DFT results

| Formula | Space group | Case | Theory | Remark | Result |
|---|---|---|---|---|---|
| the reaction (CH3)2NNH2* → N(CH3)2* + NH2* on Ru(0001) precovered with 1.9 (EtCp) per nm² | - | 1.59 nm² cell | rev-vdW-DF2 | this method missed its lab check on clean surfaces' barriers; any barrier to entering the layer is left out | transition-state level on the energy profile, with the gas-phase reactant as zero -0.90 eV |
| short-circuited Mo(110)/Hf$_{0.5}$Zr$_{0.5}$O$_2$(001)/Mo(110) capacitor with a polar Pca2_1 film | - | 8 cation planes thick, ordered alloy, bcc Mo strained to fit the film, abrupt single-domain model, polarization counted from cubic fluorite, with 1/2 O removed for each outermost cation at its top interface, polarized toward the top interface | r2SCAN+rVV10 | not checked against measurements | electric field in the film perpendicular to the interfaces (positive in the polarisation direction) -3.5 MV/cm |
| amorphous gallium-zinc oxide (1:5 Ga:Zn) | - | Zn atom (neighbours O at 1.95, 1.96, 1.98 and 2.00 Å; nearest metal Zn at 2.75 Å; 4.33 Å from the defect) at an O vacancy (charge +1; the missing O was bonded to 1 Ga and 3 Zn; nearest metals Ga at 1.7 Å, Zn at 1.8 Å, Zn at 2.8 Å, Zn at 2.8 Å and Zn at 3.1 Å) | HSE06 on r2SCAN geometries | not checked against measurements; a learned potential made the glass; the isotropic part lacks core polarization; this form is never the stable one in HSE06 | A$_{iso}$(⁶⁷Zn) 11.4 MHz; principal ⁶⁷Zn hyperfine coupling constant of smallest magnitude 10.4 MHz; ⁶⁷Zn hyperfine tensor eigenvalue of second-largest magnitude 10.7 MHz; principal ⁶⁷Zn hyperfine coupling constant of largest magnitude 13.1 MHz |
| hexagonal InNbS$_2$ | P$\bar{6}$m2 | r2SCAN structure | r2SCAN + Boltzmann transport with a constant relaxation time | this method missed its lab check on Hall coefficients for a constant mean free path | ordinary Hall coefficient for B ∥ a and ω$_{cτ}$ ≪ 1 at 295 K (R$_H$ < 0 for electrons) 1.79 ×10⁻¹⁰ m³/C; weak-field ordinary Hall constant at 295 K for a c-axis field (positive if hole-like) 0.431 ×10⁻¹⁰ m³/C; ordinary Hall effect (OHE) coefficient averaged over orientations at 295 K (weak field, negative for electrons) 1.34 ×10⁻¹⁰ m³/C |